Crystal	Symmetry	Case	Theory	Remark	Result
rutile TiO₂	P4₂/mnm, #136	hydrogen-aluminum pair (Hᵢ–Al_Ti), charge -1, spin 1/2, about C1 symmetry, nucleus: O with 3 Ti at 1.87 to 2.03 Å, 2.03 Å from the atom with the most spin, the lower in isotropic coupling's size of 2 such	DD-PBE0 on HSE06 geometries	-	isotropic ¹⁷O hyperfine coupling a 5.09 MHz; axial ¹⁷O hyperfine coupling b (A∥ = a + 2b) -2.45 MHz; net spin on the atom (in its Voronoi cell) 0.013 electrons
orthorhombic HfO₂	Pca2₁, #29	silicon-silicon pair (Si_Hf–Si_Hf), charge -1, spin 1/2, about C1 symmetry, nucleus: O with 3 Hf at 2.05 to 2.19 Å, 2.74 Å from the atom with the most spin	DFT-HSE06	this charge is never the stable one; the electron may be partly the host's own	isotropic ¹⁷O hyperfine coupling a -19.6 MHz; axial ¹⁷O hyperfine coupling b (A∥ = a + 2b) -3.25 MHz; quadrupole coupling eQVzz/h of ¹⁷O 1.90 MHz; field-gradient asymmetry η 0.78; net spin on the atom (in its Voronoi cell) 0.033 electrons; net s spin on the atom (in its PAW sphere) 0.002 electrons
monoclinic ZrO₂	P2₁/c, #14	chromium replacing zirconium (Cr_Zr), charge 0, spin 1, about C1 symmetry, nucleus: O with 3 Zr at 2.06 to 2.15 Å, 2.8 Å from the atom with the most spin	DFT-HSE06	-	isotropic ¹⁷O hyperfine coupling a -2.42 MHz; axial ¹⁷O hyperfine coupling b (A∥ = a + 2b) -1.08 MHz; quadrupole coupling eQVzz/h of ¹⁷O 2.03 MHz; field-gradient asymmetry η 0.29; net spin on the atom (in its Voronoi cell) 0.008 electrons; net s spin on the atom (in its PAW sphere) 0.001 electrons
α-Al2O3	R-3c	Ca on Al's site next to a vacancy of O, charge 0, spin 1/2, about C1 symmetry, nucleus: O with 4 Al at 1.91 to 1.97 Å, 4.22 Å from the atom with the most spin	r2SCAN on HSE06 geometries	in a test radical the isotropic part was over 25% off the all-electron value	isotropic ¹⁷O hyperfine coupling a -29.7 MHz; axial ¹⁷O hyperfine coupling b (A∥ = a + 2b) -4.57 MHz
rutile SnO₂	-	palladium replacing tin (Pd_Sn), charge -1, spin 1/2, about C2h symmetry, nucleus: O with 1 Pd at 2.03 Å and 2 Sn at 2.05 Å, 2.03 Å from the atom with the most spin, mean of 2 alike	PBEsol on HSE06 geometries	-	isotropic ¹⁷O hyperfine coupling a -35.3 MHz; axial ¹⁷O hyperfine coupling b (A∥ = a + 2b) -2.25 MHz; quadrupole coupling eQVzz/h of ¹⁷O 8.12 MHz; net spin on the atom (in its Voronoi cell) 0.016 electrons
bixbyite Y₂O₃	-	nitrogen-aluminum pair (N_O–Al_Y), charge +2, spin 1/2, on the Y site with 6 O at a mean 2.28 Å, about C1 symmetry, nucleus: O with 4 Y at 2.24 to 2.34 Å, 3.07 Å from the atom with the most spin	r2SCAN on HSE06 geometries	in a test radical the isotropic part was over 25% off the all-electron value	isotropic ¹⁷O hyperfine coupling a -3.28 MHz; axial ¹⁷O hyperfine coupling b (A∥ = a + 2b) -2.05 MHz
alpha-quartz GeO2	P3121	P on Ge's site next to Y on Ge's site, charge +1, spin 1/2, about C1 symmetry, nucleus: O with 1 Ge at 1.81 Å and 1 Y at 2.48 Å, with the most spin	DFT-HSE06	a lower, rearranged state exists	isotropic ¹⁷O hyperfine coupling a -45.6 MHz; axial ¹⁷O hyperfine coupling b (A∥ = a + 2b) -135 MHz; quadrupole coupling eQVzz/h of ¹⁷O -14.3 MHz; field-gradient asymmetry η 0.80; net spin on the atom (in its Voronoi cell) 0.932 electrons; net s spin on the atom (in its PAW sphere) 0.013 electrons
ordered Hf₀.₅Zr₀.₅O₂	Pc, #7	chromium replacing hafnium (Cr_Hf), polar orthorhombic phase, Hf and Zr in alternate (001) planes, charge 0, spin 1, about C1 symmetry, nucleus: O with 1 Cr at 2.12 Å, 2 Zr at 2.14 to 2.34 Å and 1 Hf at 2.25 Å, 2.12 Å from the atom with the most spin	r2SCAN on HSE06 geometries	in a test radical the isotropic part was over 25% off the all-electron value	isotropic ¹⁷O hyperfine coupling a -0.03 MHz; axial ¹⁷O hyperfine coupling b (A∥ = a + 2b) 1.04 MHz
beta-Ga₂O₃	-	gallium-magnesium pair (Gaᵢ–Mg_Ga), charge +1, spin 1/2, on the Ga site with 6 O at a mean 2.00 Å, about C1 symmetry, nucleus: O with 3 Ga at 1.85 to 1.97 Å, 2.94 Å from the atom with the most spin	DFT-HSE06	this charge is never the stable one	isotropic ¹⁷O hyperfine coupling a -85.6 MHz; axial ¹⁷O hyperfine coupling b (A∥ = a + 2b) -12.6 MHz; quadrupole coupling eQVzz/h of ¹⁷O 5.86 MHz; field-gradient asymmetry η 0.31; net spin on the atom (in its Voronoi cell) 0.083 electrons; net s spin on the atom (in its PAW sphere) 0.010 electrons
tetragonal HfSiO₄	I4₁/amd, #141	vacancy-aluminum pair (Va_O–Al_Si), charge 0, spin 1/2, about Cs symmetry, nucleus: O with 1 Si at 1.65 Å and 2 Hf at 2.15 to 2.24 Å, 3.85 Å from the atom with the most spin	PBEsol on HSE06 geometries	-	isotropic ¹⁷O hyperfine coupling a -11.1 MHz; axial ¹⁷O hyperfine coupling b (A∥ = a + 2b) -1.96 MHz; net spin on the atom (in its Voronoi cell) 0.051 electrons
hexagonal La2O3	P-3m1	F on O's site next to a vacancy of O, charge -2, spin 3/2, on the O site with 6 La at a mean 2.73 Å and the O site with 4 La at a mean 2.39 Å, about Cs symmetry, nucleus: O with 4 La at 2.35 to 2.46 Å, 5.98 Å from the atom with the most spin	r2SCAN on HSE06 geometries	the ground state is unsure; in a test radical the isotropic part was over 25% off the all-electron value	isotropic ¹⁷O hyperfine coupling a -2.52 MHz; axial ¹⁷O hyperfine coupling b (A∥ = a + 2b) -0.23 MHz
MgO	-	vacancy-scandium pair (Va_Mg–Sc_Mg), charge +1, spin 1, about C2v symmetry, nucleus: O with 6 Mg at 2.07 to 2.13 Å, 2.95 Å from the atom with the most spin, mean of 2 alike	DD-PBE0 on HSE06 geometries	HSE06, which gave the structure, may spread the hole too far	isotropic ¹⁷O hyperfine coupling a -1.11 MHz; axial ¹⁷O hyperfine coupling b (A∥ = a + 2b) -2.07 MHz; quadrupole coupling eQVzz/h of ¹⁷O -0.65 MHz; net spin on the atom (in its Voronoi cell) 0.021 electrons
low quartz (SiO₂)	-	tin-magnesium pair (Sn_Si–Mg_Si), charge -1, spin 1/2, about C1 symmetry, nucleus: O with 2 Si at 1.61 to 1.63 Å, 4.64 Å from the atom with the most spin	r2SCAN on HSE06 geometries	HSE06, which gave the structure, may spread the hole too far; in a test radical the isotropic part was over 25% off the all-electron value	isotropic ¹⁷O hyperfine coupling a -2.96 MHz; axial ¹⁷O hyperfine coupling b (A∥ = a + 2b) -4.90 MHz
bixbyite In2O3	Ia-3	Ga on In's site next to interstitial O, charge +1, spin 1/2, on the In site with 6 O at a mean 2.19 Å, about C1 symmetry, nucleus: O with 1 Ga at 1.96 Å and 3 In at 2.18 to 2.29 Å, 2.57 Å from the atom with the most spin	PBEsol on HSE06 geometries	-	isotropic ¹⁷O hyperfine coupling a -4.36 MHz; axial ¹⁷O hyperfine coupling b (A∥ = a + 2b) -7.51 MHz; net spin on the atom (in its Voronoi cell) 0.045 electrons
ZnO	-	rhodium replacing zinc (Rh_Zn), charge 0, spin 3/2, about C3v symmetry, nucleus: O with 3 Zn at 1.96 Å and 1 Rh at 2.12 Å, 2.12 Å from the atom with the most spin, mean of 3 alike	PBEsol on HSE06 geometries	-	isotropic ¹⁷O hyperfine coupling a -18.2 MHz; axial ¹⁷O hyperfine coupling b (A∥ = a + 2b) -5.03 MHz; quadrupole coupling eQVzz/h of ¹⁷O -0.65 MHz; net spin on the atom (in its Voronoi cell) 0.170 electrons